Computed values

orthorhombic ZnGeN2 [Pna21], (010) surface
functional: G₀W₀@r2SCAN, with the vacuum from r2SCAN
EA (G0W0): 3.90 eV
G₀W₀ ionization energy (IE) of the lowest-energy facet: 7.35 eV

double perovskite Ca₃TeO₆ (0 0 1)
functional: G₀W₀@r2SCAN, with the vacuum from r2SCAN
remark: from the mean of two faces 0.9 eV apart; about 1.5 eV less on a face of like energy
EA (G0W0): 0.96 eV
G₀W₀ ionization energy (IE) of the lowest-energy facet: 7.29 eV